DFT results

- β-Si3N4 (0001) facet functionalized with NH2 at 6.0/nm² and NH at 6.0/nm², surface N atom (bonded to H and Si, and to Hf of the adsorbate; accepting an H bond from N; 0.1 Å above the adsorbate-free surface's top heavy atom) beside the adsorbed product of the step N-Hf(NEtMe)3* + N2H4 → N-Hf(NEtMe)2(NHNH2)* + HNEtMe (earlier: Hf(NEtMe)4 binds at N-H and loses NEtMe as HNEtMe), surface concentration Γ = 0.67 nm⁻²: PBEsol ΔSCF on r²SCAN+rVV10 geometries (remark: its lab check passed, but had no case like this; the product may have lower forms) nitrogen 1s ionisation energy referred to the adsorbate-free surface's vacuum level after calibration against a single measured line 400.46 eV, binding energy offset of the nitrogen 1s photoemission peak from the substrate's own peak -0.10 eV
- α-cristobalite SiO2(101) with 4.9 single silanols per nm², N atom (in C8H20MoN3; bonded to C and Mo; accepting an H bond from O; one of 2 alike) of the adsorbed product of the step O-Mo(NtBu)2(NMe2)* + NH3 → O-Mo(NtBu)2(NH2)* + HNMe2 (earlier: Mo(NtBu)2(NMe2)2 binds at O-H and loses NMe2 as HNMe2), coverage 0.61 per nm²: r²SCAN ΔSCF on r²SCAN+rVV10 geometries (remark: its lab check passed, but had no case like this; the product may have lower forms) nitrogen 1s ionisation energy referred to the adsorbate-free surface's vacuum level after calibration against a single measured line 402.95 eV